When CaCu (P6_3/mmc, no. 194) is calculated with PBEsol+SOC (remark: doubtful), the density of states within about 0.2 eV of the Fermi energy is 0.531 states/eV per atom. When MoMnAs (P4/nmm) is calculated with PET-OMat-S (machine-learned potential) (remark: not the ground state), the lowest zone-center optical phonon frequency (negative if imaginary) is 86.17 1/cm. We ran r2SCAN on InBi (P2/m, no. 10) (P2/m ordering, 50% unlike pairs) and found that its theoretical band gap Eg is 0.00 eV. When Au2WS4 (I-42m, no. 121) is calculated with LDA, the bulk modulus B0 is 43 GPa.